According to RPBE//rev-vdW-DF2, the reaction AlH(hfac)* → Al(hfac)* + H* on Ru(0001) (hfac: hexafluoroacetylacetonate) (remark: this method puts whole depositions too far uphill) has a ΔE of reaction with adsorbates at infinite separation of -0.19 eV.